compound; space group; case; theory; result
Pb₂Nb₃Ta₃; R32; (0001)-plane biaxial strain: +2.4%; WC; density of states N(E) averaged over approximately E_F ± 0.2 eV 0.955 states/eV per atom
VSe₂; -; ultrathin sheet, uniaxial Δa/a_0 = +3%, with a the shortest lattice vector; PBEsol; "density of states N(E) averaged over approximately E_F ± 0.2 eV 0.513 states/eV per atom; spin polarization around the Fermi energy -5.22 %; highest spin moment of any atom 0.755 μB; elastic strain energy 5.526 meV per atom; uniaxial stress as force per unit width (positive for tension) 2.070 N/m"
hcp V; P6₃/mmc; -; LDA; "density of states N(E) averaged over approximately E_F ± 0.2 eV 1.637 states/eV per atom; Fermi-surface average of v_F 3.463 10⁵ m/s"
CuSn2ZnO4; P4mm; at 2 GPa; r2SCAN; density of states N(E) averaged over approximately E_F ± 0.2 eV 0.202 states/eV per atom